- F on O's site in amorphous InGaZnO4 of low density (5.53 g/cm³), at an O site originally bonded to Zn at 2.07 Å, In at 2.09 Å, In at 2.15 Å, Zn at 2.17 Å: DD-PBE0 (remark: a learned potential made the glass; not checked against measurements; one site in one model) Fermi level, counted upwards from the conduction band minimum, at which the ion takes two electrons and parts into a neutral O vacancy and a distant ion (charge +1) -0.33 eV